Calculated properties

Formula & Symmetry & Functional & Modulus of rigidity (Hill average) [GPa] & E_Hill [GPa] & Γ-point frequency of the computational cell's topmost phonon branch [cm^-1] & Poisson's ratio (Voigt–Reuss–Hill average) & Aggregate compressional wave velocity V_P [km/s] & Transverse sound velocity v_t of the polycrystalline aggregate [km/s] \\
\hline
BaSrAl4O8 & P1, triclinic & GAM & 38.32 & 99.86 & 886.2 & 0.303 & 6.079 & 3.233 \\